Simulation summary

Calculations on CaHe2ZrF6 (Fm-3m) with DD-RSH-CAM yield a computed band-gap energy of 14.40 eV.
Calculations on cinnabar (mercury(II) sulfide) with DD-r2SCANH yield a computed band-gap energy of 2.35 eV. Experiment gives it a band gap of 2.1 eV (red HgS).
Calculations on Au2InAlS2Se2 (C2, monoclinic) (biaxially strained by -3% in the (010) plane, cell otherwise fixed) with r2SCANh yield a computed band-gap energy of 2.72 eV.
With HSE06, we obtain for MgCdO2 (R-3m, rhombohedral) a computed band-gap energy of 2.92 eV.
Calculations on Mg4ZnS2Se3 (Imm2, orthorhombic) (under biaxial strain of -1.5% in the (001) plane) with HISS yield a computed band-gap energy of 4.07 eV.
With HSE06, we obtain for ScGaAl2N4 (P3m1, trigonal) (+0.5% [0001] uniaxial strain) a computed band-gap energy of 4.08 eV.
Calculations on BeCu2SnSeS3 (P1, triclinic) with PBEsol+D3(BJ) yield a computed band-gap energy of 0.43 eV.
With HSE06, we obtain for SrMgLa2 (Fm-3m, cubic) a computed band-gap energy of 0.00 eV.
With SCAN, we obtain for CsRbAu2Cl2F4 (Cm, monoclinic) a computed band-gap energy of 1.70 eV.
Calculations on Mg2SSe (P-4m2, tetragonal) (+2.4% [001] uniaxial strain) with vdW-DF2 yield a computed band-gap energy of 2.65 eV.
Calculations on CsCo2P2 (I4/mmm, tetragonal) with r2SCAN yield a computed band-gap energy of 0.00 eV.
Calculations on LaZrTaO6 (P-31c, trigonal) with GW (G0W0 from r2SCAN) yield a computed band-gap energy of 6.37 eV.